r2SCAN+rVV10 predicts that MnVS$_{2}$ [R3m] has a calculated density of 3.94 g/cc, a decomposition energy (negative if stable) of 103 meV atom⁻¹ and an atomisation energy per atom of 4.75 eV per atom.

r2SCAN gives NaCdF3 [Im-3] a calculated density of 4.37 g/cc and an atomisation energy per atom of 3.57 eV per atom.

When K2MnCl6 (Fm-3m) is measured, the density is 2.56 g/cm³ (K2PtCl6 type, powder, X-ray density). r2SCAN+U predicts that K$_{2}$MnCl$_{6}$ [Fm-3m] has a calculated density of 2.51 g/cc.

r2SCAN+rVV10 gives ReSeBr$_{3}$ [C2/m] a calculated density of 6.65 g/cc and an atomisation energy per atom of 3.42 eV per atom.

r2SCAN+U predicts that K5NiGe2O8 [Cc] has a calculated density of 3.00 g/cc and a decomposition energy (negative if stable) of 61 meV atom⁻¹.

r2SCAN+rVV10 predicts that Pd$_{3}$Te$_{4}$ [R-3m] has a calculated density of 8.39 g/cc, a decomposition energy (negative if stable) of 50 meV atom⁻¹, an atomisation energy per atom of 3.65 eV per atom and a DOS at the Fermi level of 0.50 per eV per atom.

r2SCAN predicts that Eu$_{2}$YAgSe$_{4}$ [Cmmm] has a calculated density of 6.35 g/cc, a decomposition energy (negative if stable) of 44 meV atom⁻¹, an atomisation energy per atom of 4.52 eV per atom and a DOS at the Fermi level of 0.10 per eV per atom.

r2SCAN gives GdMnC$_{2}$ [Amm2] a calculated density of 7.50 g/cc, a decomposition energy (negative if stable) of -31 meV atom⁻¹, an atomisation energy per atom of 5.95 eV per atom and a DOS at the Fermi level of 0.28 per eV per atom.

r2SCAN gives Ta$_{3}$Ni$_{3}$BP$_{2}$ [P-62m] a calculated density of 11.94 g/cc, a decomposition energy (negative if stable) of 168 meV atom⁻¹, an atomisation energy per atom of 6.25 eV per atom and a DOS at the Fermi level of 0.78 per eV per atom.

r2SCAN gives SmTlPb$_{2}$ [Cmcm] a calculated density of 10.71 g/cc, a decomposition energy (negative if stable) of 69 meV atom⁻¹ and a DOS at the Fermi level of 0.50 per eV per atom.

Experimentally, Pb3O4 (minium, P42/mbc) has a density of 9.1 g/cm³. Experimentally, Pb3O4 (tetragonal, P42/mbc) has a cohesive energy of 3.3927 eV per atom (0 K). r2SCAN+rVV10 predicts that Pb$_{3}$O$_{4}$ [P-1] has a calculated density of 9.24 g/cc and an atomisation energy per atom of 4.09 eV per atom.

r2SCAN gives LiSrVO$_{4}$ [P2$_{1}$/c] a calculated density of 3.67 g/cc, a decomposition energy (negative if stable) of 19 meV atom⁻¹ and an atomisation energy per atom of 5.66 eV per atom.